According to PET-MAD-S 1.6 (machine-learned potential), MoTa2 (Fmmm, No. 69) has a lowest zone-centre optic mode frequency (negative when imaginary) of 79.96 cm-1.
According to PBEsol, GaIn2PAs2 (P3m1, No. 156) has a lowest zone-centre optic mode frequency (negative when imaginary) of 45.36 cm-1.
According to PBE, CdZn4S5 (I-4m2) has a lowest zone-centre optic mode frequency (negative when imaginary) of 33.99 cm-1.
At the PET-OMAD-S (machine-learned potential) level, MgSn2Br6 (P-31m) shows a lowest zone-centre optic mode frequency (negative when imaginary) of 23.34 cm-1.